Q: What does r2SCAN+rVV10 give for triclinic Ag5 As1 Se4 (P1, No. 1)?
A: The elastic constant (C24) is -0.4 GPa, the elastic constant (C25) is -5.3 GPa, the elastic constant (C26) is -7.5 GPa, the elastic constant (C34) is -1.8 GPa, the elastic constant (C35) is -7.3 GPa and the elastic constant (C36) is 0.1 GPa.

Task: estimate the r²SCAN result for orthorhombic Cs1 H3 (Cmcm, No. 63).
Answer: energy of formation -0.1 eV per atom

Task: estimate the r2SCAN+U result for triclinic Fe4 Mn3 O24 V6 (P-1, No. 2).
Answer: electrons per atom (filled shells, O 2p) 4.9 and band centre from the valence band top (filled shells, O 2p) -3.61 eV

Q: What does r²SCAN give for monoclinic Al3 C3 Y2 Zr4 (C2/c, No. 15)?
A: The volume is 18 Å³ per atom.

Task: estimate the r2SCAN+U+rVV10 result for tetragonal I6 Rb2 W1 (I4/m, No. 87).
Answer: nearest neighbours (W–I) 2.76 Å and nearest neighbours (Rb–I) 3.75 Å

Q: What does r²SCAN give for rocksalt HgSe (Fm-3m, No. 225)?
A: The permittivity at 633 nm (ε1) is 17 and the permittivity at 633 nm (ε2) is 6.1.

Task: estimate the r²SCAN result for EuCrH5 (Pnma).
Answer: magnetisation 0.73 T and spin polarisation at Fermi level 71 %

Task: estimate the r²SCAN result for orthorhombic Cu1 S1 Se2 Sn1 Y1 (Cmcm, No. 63).
Answer: electron mass (along b) 0.46 m_e, electron mass (along a) 0.47 m_e and electron mass (along c) 2.3 m_e

Q: What does r²SCAN give for MgInAlO4 (P4122)?
A: The bulk modulus is 182 GPa.

Q: What does r2SCAN+rVV10 give for orthorhombic Cd1 Hg2 S1 Se2 (Cmc2₁, No. 36)?
A: The elastic constant (C11) is 74.7 GPa, the elastic constant (C12) is 50.2 GPa, the elastic constant (C13) is 41.5 GPa, the elastic constant (C22) is 74.4 GPa, the elastic constant (C23) is 41.9 GPa and the elastic constant (C33) is 86.6 GPa.

Q: What does r2SCAN+rVV10 give for rhombohedral I6 K2 Np1 (R-3, No. 148)?
A: The field gradient Vzz (K) is 0.69 ×10²¹ V/m², the field gradient's asymmetry (K) is 0.00, the quadrupole coupling size (K) is 1.01 MHz, the highest NQR line (K) is 0.505 MHz, the field gradient Vzz (I) is 13.1 ×10²¹ V/m² and the field gradient's asymmetry (I) is 0.12.

Task: estimate the r²SCAN result for monoclinic Al2 La3 Pt4 (C2/m, No. 12).
Answer: bulk modulus 95 GPa

Q: What does r²SCAN give for monoclinic C2 Cr1 Y2 (C2/m, No. 12)?
A: The states at the Fermi level per eV per atom of its element (Y 4d) is 0.56, the states at the Fermi level per eV per atom of its element (Cr 3d) is 0.66 and the states at the Fermi level per eV per atom of its element (C 2p) is 0.11.

Q: What does r²SCAN give for CsNpF8 (P4/nmm)?
A: The volume is 17 Å³ per atom.

Q: What does r²SCAN give for hexagonal Ir1 La1 Pt1 (P-6m2, No. 187)?
A: The mean interband ε2 from 800 to 2500 nm is 21.

Task: estimate the r2SCAN+rVV10 result for monoclinic B1 F9 Ge3 (P2₁/c, No. 14).
Answer: mean electron mass 5.70 electron masses

Task: estimate the r²SCAN result for MgCo2Ge (Fm-3m).
Answer: unscreened plasma energy of free electrons 3.99 eV, lowest plasmon 18.66 eV, sunlight absorbed by an opaque piece 47 %, daylight through a 10 nm film 24 % and mean interband ε2 from 800 to 2500 nm 21

Q: What does r²SCAN give for rhombohedral Ca2 Cu5 Zn12 (R-3m, No. 166)?
A: The resistivity times mean free path along worst axis is 16.5 ×10⁻¹⁶ Ω m².

Task: estimate the r²SCAN result for monoclinic As4 Fe1 Rh1 (P2/m, No. 10).
Answer: shear modulus 94.6 GPa, Young's modulus 230 GPa, Poisson ratio 0.22, density 7.77 g/cm³, hydrostatic bulk modulus 128 GPa and universal anisotropy index 1.1

Task: estimate the r2SCAN+U result for triclinic Cr2 Mn3 Nb1 O24 P6 (P1, No. 1).
Answer: energy above hull 109 meV/atom and density 3.54 g/cm³

Q: What does r2SCAN+rVV10 give for cubic As1 Cs1 K2 (Fm-3m, No. 225)?
A: The electrons per atom (filled shells, As 4p) is 4.8 and the band centre from the valence band top (filled shells, As 4p) is -0.39 eV.

Q: What does r²SCAN give for triclinic Gd1 Na3 O8 P2 (P-1, No. 2)?
A: The electrons per atom (filled shells, O 2p) is 5.0 and the band centre from the valence band top (filled shells, O 2p) is -2.48 eV.

Q: What does r2SCAN+rVV10 give for monoclinic Ce1 Na2 Te4 U1 (P2/m, No. 10)?
A: The energy of formation is -1.4 eV per atom.

Task: estimate the r²SCAN result for orthorhombic H5 Os1 Pr1 (Cmcm, No. 63).
Answer: nearest neighbours (Os–H) 1.69 Å and nearest neighbours (Pr–H) 2.39 Å

Task: estimate the HSE result for SrCu2F6 (C2/m).
Answer: calculated least direct gap 4.90 eV

Task: estimate the r2SCAN+rVV10 result for VSbS3 (Pnma).
Answer: sizes of spin moments (with spin-orbit coupling, V) 1.69 μB and net spin moment (with spin-orbit coupling) 2.00 μB per formula unit

Task: estimate the r2SCAN+U result for triclinic F4 Mg1 O8 V4 (P1, No. 1).
Answer: net moment 0.0 μB per atom

Task: estimate the r²SCAN result for tetragonal ordered SrIn₁.₅Ga₂.₅ (P-4m2, No. 115).
Answer: electrons per atom (filled shells, In 5s) 1.1, band centre from the Fermi level (filled shells, In 5s) -6.14 eV, electrons per atom (filled shells, In 5p) 2.3, band centre from the Fermi level (filled shells, In 5p) -3.24 eV, electrons per atom (filled shells, Ga 4s) 1.1 and band centre from the Fermi level (filled shells, Ga 4s) -6.42 eV

Task: estimate the r2SCAN+SOC result for orthorhombic O5 Pb1 Ti2 (Pmmn, No. 59).
Answer: valence spin splitting 0.00 meV, valence spin splitting coefficient α 0.00 eV Å, conduction spin splitting 0.00 meV and conduction spin splitting coefficient α 0.00 eV Å

Q: What does r²SCAN give for tetragonal Ir1 Si2 Y2 (P4/mbm, No. 127)?
A: The energy of formation is -1.0 eV per atom.

Task: estimate the r2SCAN+U result for orthorhombic Ag1 Fe2 O8 Sr3 (Pmm2, No. 25).
Answer: elastic constant (C44) 33.2 GPa, elastic constant (C55) 80.5 GPa and elastic constant (C66) 84.2 GPa

Q: What does r2SCAN+rVV10 give for triclinic C₂₆H₂₂N₄O₂ (P-1, No. 2)?
A: The electrons per atom (filled shells, C 2p) is 2.7, the band centre from the valence band top (filled shells, C 2p) is -5.42 eV, the electrons per atom (filled shells, H 1s) is 0.6, the band centre from the valence band top (filled shells, H 1s) is -6.57 eV, the electrons per atom (filled shells, O 2p) is 4.7 and the band centre from the valence band top (filled shells, O 2p) is -4.91 eV.